With RPBE//rev-vdW-DF2, we obtain for the surface reaction H2* + Br* → HBr* + H* on the Mo(321) surface (remark: not checked against measurements) a reaction energy at infinite separation of the adsorbed species of 1.67 eV.
Calculations on the reaction HfCl4 → HfCl3* + Cl* at a full inhibitor layer of methanethiol (bound by MeSH → CH3S* + ½ H2; 6.3 per nm²), less one molecule per cell, on clean (0001) facet of Ru (in-plane cell area 1.57 nm²) with r2SCAN+rVV10 (remark: not checked against measurements; the inhibitors move aside, over an unknown barrier) yield an energy of the adsorbed products relative to the separated reactants of -1.78 eV.